formula	method	enthalpy change from reactants to products at 298 K [kJ mol⁻¹]
the gas-phase protolysis SiHCl3 + HN(CH3)2 → SiHCl2N(CH3)2 + HCl	PW6B95-D3(BJ)//ωB97X-D3(BJ)	16.7